formula & space group & system & functional & maximum local magnetic moment (PBEsol+U+V) [μ_B] \\
\hline
γ-MnO2 & C2/m & element: Mn & PBEsol+U+V (U and V by linear response) & 2.79 \\